DFT results

According to r2SCAN meta-GGA, the BaSc$_{4}$Au$_{3}$Sb(001) surface in No. 129 has a work function φ of 1.99 eV.
At the r2SCAN meta-GGA level, the DyFeSi(001) surface in No. 129 shows a work function φ of 2.53 eV.
According to r2SCAN meta-GGA, the Nb$_{3}$P$_{4}$S$_{3}$(111) surface in No. 229 has a work function φ of 5.26 eV.
At the r2SCAN meta-GGA level, the CaPtCd(101) surface in No. 62 shows a work function φ of 3.05 eV.